Calculated properties

a-HfO$_{2}$ slab with 6.7 surface OH per nm², full inhibitor layer of (dimethylamino)dimethyl(octyl)silane (bound by SiMe2(nOct)(NMe2) + H* → SiC10H23* + C2H7N), 1.19 nm² cell, 2.5 molecules per nm² | r2SCAN+rVV10 (remark: one patch of a glass that a learned potential made; sensitive to the site; this layer may not form) | average length of the Si–O bonds anchoring the molecules to the surface: 1.66 Å | mean Q$_{Bader}$ of a molecule's largest adsorbed fragment: 0.84 e | change in the cell's dipole moment from the uninhibited surface (positive if its positive end points outward): 0.08 e Å
wurtzite CoO(0001) with 5.7 bridging OH per nm² (a model of native cobalt oxide), inhibitor layer of bis(dimethylamino)dimethylsilane (bound by SiMe2(NMe2)2 + H* → SiC4H12N* + C2H7N), 1.40 nm² cell, 0.7 molecules per nm² | r2SCAN+rVV10 (remark: this form may be reached only by further steps) | average length of the Si–O bonds anchoring the molecules to the surface: 1.63 Å | mean Q$_{Bader}$ of a molecule's largest adsorbed fragment: 0.84 e | change in the cell's dipole moment from the uninhibited surface (positive if its positive end points outward): 0.23 e Å